Computed values

According to HSE06, V migration by the interstitial mechanism in rutile GeO2 [P42/mnm] (path: the lowest for long-range travel along one line, charge +3) (remark: the supercell may bias an open shell's anisotropy; not checked against measurements) has a lowest eigenvalue of the saddle-point elastic dipole tensor relative to the orientation-averaged ground state (positive for lattice expansion) of -0.6 eV, a middle eigenvalue of ΔP = P_saddle − ⟨P_ground state⟩, with ⟨ ⟩ the average over orientations (positive for lattice expansion) of 2.5 eV and a max. principal value of the migration dipole tensor, transition state minus orientational average of the ground state (> 0 for expansion) of 2.5 eV.
According to HSE06, Pt_i diffusion in bromellite (beryllium oxide) (path: the lowest for long-range travel within one plane, charge 0) (remark: a rival form or path lies close; not checked against measurements) has a lowest eigenvalue of the saddle-point elastic dipole tensor relative to the orientation-averaged ground state (positive for lattice expansion) of -5.8 eV, a middle eigenvalue of ΔP = P_saddle − ⟨P_ground state⟩, with ⟨ ⟩ the average over orientations (positive for lattice expansion) of -3.5 eV and a max. principal value of the migration dipole tensor, transition state minus orientational average of the ground state (> 0 for expansion) of 6.4 eV.